Calculated properties

DFT-PBEsol predicts that Al3Cu2 (P-3m1, no. 164) has a resistivity from phonons at 300 K (in the basal plane) of 6.898 μΩ cm, a resistivity from phonons at 300 K (along c) of 8.637 μΩ cm, an electron-phonon coupling constant λ of 0.245 and an electrons' mean free path at 300 K of 19.51 nm.
DFT-r2SCAN predicts that gamma-MoC (P-6m2) (at 10 GPa) has a resistivity from phonons at 300 K (in the basal plane) of 6.962 μΩ cm, a resistivity from phonons at 300 K (along c) of 8.856 μΩ cm, an electron-phonon coupling constant λ of 0.176 and an electrons' mean free path at 300 K of 24.89 nm. Experiment gives MoC (hexagonal) at ambient pressure a resistivity of 50 μΩ cm. Experiment gives MoC (phase not stated) at ambient pressure a resistivity of 49 μΩ cm (293 K) and an electron–phonon coupling constant of 0.67.
DFT-PBEsol gives rock-salt strontium oxide a lattice constant a of 5.134 Å, a density of 5.087 g/cm³, a mean distance to the nearest neighbour of 2.567 Å and a mean distance from O to its 6 nearest neighbours of 2.567 Å. In experiments on it, a = 5.16 Å (rocksalt, 298 K) and the density is 5.1 g/cm³ (rock-salt).
DFT (LDA) gives Ca2CdPd2 (Immm, no. 71) a calculated band gap of 0.00 eV.